Simulation summary

We ran r2SCAN on the scandium rhodium iridium boride ScRhIr₂B₂ [Cmmm, No. 65] and found that its Sc 3d orbital occupancy per atom is 1.8, its EF-referenced center of mass of the occupied Sc 3d partial DOS is -2.36 eV, its Rh 4d orbital occupancy per atom is 8.2, its EF-referenced center of mass of the occupied Rh 4d partial DOS is -3.71 eV, its Ir 5d orbital occupancy per atom is 7.8 and its EF-referenced center of mass of the occupied Ir 5d partial DOS is -4.12 eV.